crystal	symmetry	case	method	remark	result
the transition state of the gas-phase protolysis Pt(MeCp)(CH3)Cl2 + HCl → Pt(MeCp)Cl3 + CH4	-	singlet path, step 2 of 2	ωB97X-D3(BJ)	-	unsigned imaginary frequency ν_i 97 1/cm; r_Pt–H (extra reactant–reactant bond) 2.08 Å; Mayer bond order for the additional inter-reactant Pt-H bond 0.16; Hirshfeld partial charge summed over the first reactant's atoms 0.59 e
clean Ir(111)	-	ordered monolayer of the carboxylic acid C7H5F9O2 (R-COOH → RCOO* + ½ H2, R = 1H,1H,2H,2H-perfluorohexyl), grafting density 2.24 molecules/nm², 1 per simulation cell	r²SCAN+rVV10 on rev-vdW-DF2 geometries	this kind of calculation missed its lab check; such changes were mostly too negative	change in work function after coating (Δφ) -1.08 eV
transition state for diffusion of B into the Si/Ti-terminated C54-TiSi2(131) surface	-	axes a < b < c, 1.4 B atoms/nm², between its most stable site on the surface and that up to 2.15 Å deep	rev-vdW-DF2	the saddle leads to a state with a displaced host atom	maximal displacement magnitude among host atoms 1.27 Å; energy penalty for host lattice deformation 0.98 eV
an O vacancy near the interface of amorphous La2O3 on amorphous SiO2	-	0.5 Å into the amorphous La2O3 from interface 1	TASK	one site in one model; shallow levels aren't counted; a nearby site is lower; a lower state of another sort isn't counted; a lower structure may be missing	stable charge state q at E_F = E_V (amorphous La2O3) 2 e; stable charge state with the Fermi level at the conduction band minimum of a-La2O3 0.00 e
Ta(CH3)3Cl2* → Ta(CH3)2Cl2* + CH3* on Ta-precovered, Al-terminated Al3Ta(110) (17.9 Ta/nm²)	-	supercell area of 1.4 nm²	r²SCAN+rVV10//rev-vdW-DF2	the same calculation in rev-vdW-DF2 missed its lab check on clean surfaces' barriers; it may split as it lands; DFT didn't follow the whole path; further bonds break past the saddle	activation energy (E_a) relative to the adsorbed reactant state 0.32 eV
NbN	P-6m2, No. 187	Li incorporated on the Nb sublattice (LiNb), Δμ_i ≤ 0 and vacancy E_f ≥ 0 as the only bounds on the rich limits, no limits from other compounds	PBEsol on r²SCAN geometries	not checked against measurements	heat of solution of bulk lithium at the Nb-rich limit 2.29 eV; heat of solution of bulk lithium at the N-rich limit -0.37 eV
amorphous Ga-Zn oxide (Ga:Zn = 2:1)	-	O atom (neighbours Ga at 1.87 Å (which has 5 O), Zn at 1.87 Å (3 O), Zn at 1.93 Å (4 O)), defect-free, quenched sample 2, 1 eV broadening, energy scale calibrated to ZnO's measured peak	r²SCAN with a full core hole	not checked against measurements; a learned potential made the glass	O K-edge XAS peak cross-section (1st of 3 peaks) 0.91 Mb; σ_abs at O K-edge peak 2 of 3 0.84 Mb; σ_abs at the 3rd of 3 O K-edge peaks 0.62 Mb
one Ar atom on free-standing monolayer 1H-MoSe2 with one Se vacancy in the upper face	-	-	RPBE-D3(0) on r²SCAN+rVV10 geometries	r2SCAN+rVV10 missed its lab check on the few such cases measured	adsorption energy E_ads (upper-face physisorbed state, negative if bound) -0.142 eV; adsorption energy (in its physisorption well on the way out below, negative if bound) -0.093 eV
selenium-doped silicon (Fd-3m) with a substitutional dopant concentration of 3.9×10²⁰ cm⁻³ (0.781 at.%)	-	periodic neutral impurities, r2SCAN lattice of the undoped host, spin-orbit coupling neglected	HSE06 on r²SCAN geometries	not checked against measurements; its carriers are neither clearly free nor bound	calculated mean in-gap impurity-band position ⟨E_IB⟩ − E_VBM 0.94 eV; calculated lowest energy of the dopant-induced band in the gap, referenced to the top of the valence band 0.64 eV; calculated highest energy of the in-gap dopant band relative to the VB edge 1.02 eV; degree of filling of the impurity band in the forbidden gap 97 %; in-gap IB weight on Se 12 %; degree of localisation of the in-gap impurity band on the atoms neighbouring Se 33 %
ZnO	P6_3mc, No. 186	B4 structure, equitriaxial tension	RPBE	not checked against measurements; the crystal gives way abruptly	ideal hydrostatic tensile strength (first maximum of the true stress) 16.1 GPa; nominal mean linear strain at the stress peak 8.2 %
reaction Ru(acac)2(CO)2(g) + 6 AlH3(N(CH3)3)(g) → RuAl6(s) + 2 CH3CCC(CH3)O(g) + 6 N(CH3)3(g) + 2 CO(g) + 8 H2(g) + 2 H2O(g)	-	acac: acetylacetonate	rev-vdW-DF2	this method missed its lab check, putting depositions too far uphill	reaction energy (electronic) 3.92 eV; reaction Gibbs energy at 200 °C with all gaseous species at partial pressures of 1 bar -5.22 eV; reaction Gibbs energy at 300 °C with all gaseous species at partial pressures of 1 bar -7.01 eV; reaction Gibbs energy at 400 °C with all gaseous species at partial pressures of 1 bar -8.80 eV
amorphous gallium zinc oxide with an atomic Ga:Zn ratio of 5:1	-	Ga atom (bonded to 5 O; 3.51 Å from the defect) at an O vacancy holding one H (charge +1; as H on metal; the missing O was bonded to 3 Ga; nearest metals Ga at 1.9 Å, Ga at 2.0 Å, Ga at 2.3 Å, Ga at 3.4 Å and Ga at 3.4 Å)	HSE06 on r²SCAN geometries	such values missed their lab check; a learned potential made the glass	C_Q(⁷¹Ga) 19.1 MHz